Computed values

1. hydroxylated α-cristobalite SiO₂(101) (single silanols, 4.9 OH/nm²), C atom (in C5MoO5; bonded to O and Mo; C-O 1.15 Å, C-Mo 2.04 Å; one of 4 alike) of the adsorbed product of the step Mo(CO)6 → Mo(CO)5* + CO, coverage 0.61 per nm²: r2SCAN on r2SCAN+rVV10 geometries (remark: the product may have lower forms) ground-state QTAIM charge of C 0.87 e, final-state partial charge on C from Bader analysis, including the charge of the core hole 0.33 e, screening electrons gained by the adsorbate with the core hole (Bader count, which overstates charge transfer) 0.08
2. bare Ru(0001), C atom (bonded to H, N and C, and to Ru of the surface; one of 2 alike) of intact adsorbed pyridine, coverage 0.99 per nm²: r2SCAN on r2SCAN+rVV10 geometries ground-state QTAIM charge of C 0.33 e, final-state partial charge on C from Bader analysis, including the charge of the core hole -0.80 e, screening electrons gained by the adsorbate with the core hole (Bader count, which overstates charge transfer) 0.86